First-principles data

formula  symmetry  case  method  remark  result
Nb segregated at the Σ3 (112)[11̄0] symmetric tilt grain boundary in fcc Rh  -  1 solute atom per 0.71 nm²  DFT (r2SCAN)  this method missed its lab check  minimum segregation energy over all sites, relative to a substitutional site in bulk Rh (negative if bound) 0.08 eV
a bilayer of MoSSe (Se-Mo-S from the bottom) on MoSSe (S-Mo-Se from the bottom) in AbA BcB stacking  -  at -2% biaxial strain, sites lettered from the bottom, anions in capitals  rev-vdW-DF2 with spin-orbit coupling  not checked against measurements  E_VBM(K) − E_vac (top side) -6.085 eV; projected weight of the highest-energy valence band state on layer 1 from the bottom 1 %; projected weight of the highest-energy valence band state on layer 2 from the bottom 99 %; conduction band edge E_c at 0.56 of the Γ–K distance from the zone center, relative to the vacuum level on the upper side -4.835 eV; projected weight of the lowest-energy conduction band state on layer 1 from the bottom 55 %; projected weight of the lowest-energy conduction band state on layer 2 from the bottom 45 %
amorphous In-Zn mixed oxide with a molar In-to-Zn ratio of 1:1  -  O atom (bonded to 2 In and 2 Zn at 1.98 to 2.12 Å), quenched structure 5, no defects  r²SCAN with semicore states  such values missed their lab check; a learned potential made the glass  ¹⁷O C_Q 3.33 MHz
cubic Y2O3  Ia-3  Si on Y's site, charge +2, C1 but nearly C2 symmetry, local vibrational mode: the 3rd highest of 4  DFT (r2SCAN)  its lab check passed, but had no case like this  harmonic vibrational frequency shift on substituting ³⁰Si for the defect's ²⁸Si -10.5 1/cm; harmonic isotopic shift on replacing ¹⁶O with ¹⁸O at a site 1.69 Å from the defect's Si -17.5 1/cm
AlH(CH₃)₂* dissociation into Al(CH₃)₂* and H* on Al-terminated Al₃Ti(110) with 6.4 preadsorbed I atoms per nm²  -  cell cross-section 1.4 nm^2  optB88-vdW//rev-vdW-DF2  the same calculation in rev-vdW-DF2 missed its lab check on clean surfaces' barriers; the layer has a lower arrangement that the search missed; the barrier may be far too high, as the path may not begin at the reactant's lowest pose; counts from the reactant's rearranged layer; the top may be too high, as its layer is in a higher form than the reactant's; it binds differently on the clean surface  change in transition-state energy from the clean surface, with both energies relative to the gas 0.44 eV
one Ti atom on free-standing pristine monolayer 1H-WSe2, at 2% biaxial tension  -  -  HSE06+rVV10 on r²SCAN+rVV10 geometries  the same calculation in r2SCAN+rVV10 missed its lab check  energy at the top of the pass-through barrier, relative to the atom far from the sheet -0.89 eV
gas-phase ion-pair formation e⁻ + SeCl(SMe) → SeCl⁻ + SMe⁺ (rearranged) + e⁻  -  -  CCSD(T)//ωB97X-D3(BJ)  not checked against measurements  reaction threshold energy from thermochemistry at 0 K 7.86 eV
amorphous In-Ga mixed oxide with a molar In-to-Ga ratio of 2:1  -  In atom (bonded to 6 O; 3.39 Å from the defect) at an O vacancy (charge +2; the missing O was bonded to 2 In and 1 Ga; nearest metals Ga at 2.0 Å, In at 2.0 Å, In at 2.5 Å, In at 3.4 Å and In at 3.4 Å)  LAK on r²SCAN geometries  such values missed their lab check, which had only other elements; a learned potential made the glass  QCC C_Q for In-115 85 MHz
amorphous Ga-Zn mixed oxide with a molar Ga-to-Zn ratio of 1:5  -  O atom (bonded to 4 Zn; 2.87 Å from the defect) at an O vacancy holding one H (charge -1; as H on metal; the missing O was bonded to 2 Ga and 1 Zn; nearest metals Ga at 1.6 Å, Zn at 2.0 Å, Ga at 2.9 Å, Zn at 3.0 Å and Zn at 3.3 Å)  HSE06 on r²SCAN geometries  such values missed their lab check; a learned potential made the glass; metals trap two of the electrons, and in HSE06 such forms are almost never as stable as charge +1  ¹⁷O C_Q 2.49 MHz
amorphous phase of In-Ga-Zn-O with 3:1:1 cation stoichiometry  -  In atom (bonded to 4 O; to 5 O without the defect; 3.49 Å from the defect) at an O vacancy holding two H (charge +2; as one H on metal and a hydroxyl; the missing O was bonded to 2 In and 1 Ga; nearest metals Ga at 1.7 Å, In at 2.3 Å, In at 2.9 Å, In at 3.3 Å and Zn at 3.4 Å)  DFT (r2SCAN)  not checked against measurements; a learned potential made the glass; includes a lasting rearrangement of the glass; without the cell's charged background, about 0.2 eV higher per unit of positive charge; with the core hole its sign may differ  initial-state ΔBE(In 1s) vs. the In mean in the defect-free film 0.60 eV; initial-state In 1s core-level shift (CLS) from the same atom's binding energy in the pristine structure 0.12 eV
amorphous In-Ga mixed oxide with a molar In-to-Ga ratio of 1:5  -  O atom (neighbours Ga at 1.87 Å (which has 4 O), Ga at 1.93 Å (4 O), Ga at 1.95 Å (5 O); 2.26 Å from the defect) at an O vacancy (charge 0; the missing O was bonded to 1 In and 2 Ga; nearest metals Ga at 1.6 Å, Ga at 2.1 Å, In at 2.2 Å, Ga at 3.0 Å and Ga at 3.3 Å)  LAK with a full core hole on r²SCAN geometries  such values missed their lab check; a learned potential made the glass  O K-edge NEXAFS onset shift referenced to the same atom without the defect -0.20 eV; ΔE_centroid (O K-edge XAS, relative to the same atom without the defect) 0.33 eV
cubic GaP (gallium phosphide)  #216  In_Ga at the Ga core of the 30° Shockley partial dislocation, Burgers vector 1/6⟨112⟩, line along ⟨110⟩, glide plane (111), core structure: glide set, with its core atoms paired along the line, one defect per 15.4 Å of line  DFT (r2SCAN)  -  shortest interatomic distance from In in the bulk crystal (charge state 0) 2.50 Å; Lowdin charge of In, bulk defect in charge state 0 0.32 e; defect-induced volume change upon relaxation in the bulk, charge 0 10.0 Å^3
zinc-blende InP  F-43m  Mg on In's site next to O on P's site, charge 0, C3v symmetry, local vibrational mode: the 4th highest of 4, 2-fold degenerate, in a phonon gap  DFT (r2SCAN)  -  modal KE fraction (nearby In, lower value of 2) 0.03
zinc-blende boron phosphide  #216  interstitial N, q = -1  DFT (r2SCAN)  -  distance between N and its nearest B neighbour 1.40 Å; distance between N and its nearest P neighbour 1.55 Å; d(N–P) for the 2nd closest P atom 2.28 Å; d(N–B) for the 2nd closest B atom 2.41 Å
a shorted capacitor of polar (Pca21) Hf0.5Zr0.5O2 (111) between Ir(111) electrodes  -  6 cation planes thick, ordered alloy, fcc Ir strained to fit the film, abrupt single-domain model, polarization counted from cubic fluorite, with 1 O removed for each outermost cation at its top interface, polarized away from the top interface  RPBE on r²SCAN+rVV10 geometries  not checked against measurements  out-of-plane electric field E_film (negative if opposed to the polarization P) 3.4 MV/cm
hexagonal Ti₃SiC₂ (titanium silicon carbide)  #194  substitutional Cd impurity at the C site  RPBE on r²SCAN geometries  not checked against measurements  Cd impurity formation energy, referenced to bulk Cd and diamond 7.15 eV
MnCl₂ (101̄4) surface  -  reaction Mn(NMe2)* + Cl* → Mn vacancy + MnCl(NMe2)(g) at a top Mn atom (originally bonded to 5 Cl), 1.58 nm^2 surface supercell  RPBE//r²SCAN+rVV10  not checked against measurements  energy change on desorption of the etch product 1.06 eV
α-cristobalite SiO2(101) with 4.9 single silanols per nm²  -  band of the bend of OH bonded to Si (mixed with the Si-O stretch of OH bonded to Si; motion of the slab's own bonds; the higher in wavenumber of 2 such; one mode per cell) at the reacting site before the step O-SiMe3* + AlMe2(OiPr) → O-AlMe(OiPr)* + SiMe4 (earlier: SiMe3(NMe2) binds at O-H and loses NMe2 as HNMe2), 1.6 nm² cell  r²SCAN+rVV10  -  relative contribution of the named vibration to the band 49 %
alpha-quartz GeO2  P3121  vacancy of Ge next to interstitial H, charge -1, C1 symmetry  RPBE at r²SCAN's lattice  -  bond length r(H–O) at the defect centre (72-site cell, one-point Brillouin-zone sampling) 1.025 Å; hydrogen–oxygen contact distance to the closest acceptor in front of the defect's H (supercell of 72 sites, single-k-point sampling) 1.609 Å; oxygen–oxygen bond distance in the defect centre (cell of 72 sites, Brillouin zone sampled at one point) 1.483 Å
amorphous In-Ga-Zn oxide (In:Ga:Zn = 1:3:6)  -  O atom (bonded to 2 Ga and 2 Zn; 3.07 Å from the defect) at an O vacancy holding one H (charge -1; as H on metal; the missing O was bonded to 2 Ga and 1 Zn; nearest metals Ga at 1.7 Å, Zn at 1.9 Å, Ga at 2.5 Å, Zn at 3.2 Å and Ga at 3.3 Å)  DFT (r2SCAN)  such values missed their lab check; a learned potential made the glass; it may ionize in a larger cell; metals trap two of the electrons, and in HSE06 such forms are almost never as stable as charge +1  ¹⁷O C_Q 2.61 MHz; EFG asymmetry parameter η 0.88
gaseous NiI  -  name: nickel monoiodide  binary-encounter-Bethe (BEB) theory on Hartree-Fock orbitals with an ωB97M-V threshold  not checked against measurements; its ionization threshold is unsure  total electron ionization cross section at 200 eV 6.83 Å²; total electron ionization cross section at 500 eV 4.21 Å²; total electron ionization cross section at 1000 eV 2.64 Å²
NbN (100) surface, bare before adsorption, with 15.5 × 10¹⁴ H atoms/cm² adsorbed  -  removal of one surface atom as NH3(g), 0.78 nm^2 surface supercell  RPBE//r²SCAN+rVV10  not checked against measurements; a rebuilt layer, which a real surface needn't reach; an upper bound  E_rem, lowest value among the sites found, any ligands sourced from the surface 0.85 eV
Ge(100)-2×1 with both atoms of every dimer capped by a single H  -  reaction Ge-H* + AlCl3 → Ge-AlCl2* + HCl (ligand exchange on a hydrogen-ended surface), periodic surface cell, 1.28 nm²  rev-vdW-DF2//r²SCAN+rVV10  not checked against measurements  binding energy before reaction (negative if bound) -0.79 eV
niobium cluster containing 4 atoms, supported on platinum(111)  -  lowest-energy structure found, unreacted with the surface  DFT (PBEsol)  the same calculation in r2SCAN+rVV10 missed its lab check  −E_form per atom of the adsorbed cluster, relative to isolated adatoms (positive = stable) -0.31 eV; dissociation energy for loss of one atom as an isolated adatom -0.17 eV; energy per metal atom referenced to the bulk phase of the metal 0.38 eV; E_frag (2 + 2 atoms, fragments adsorbed) 0.35 eV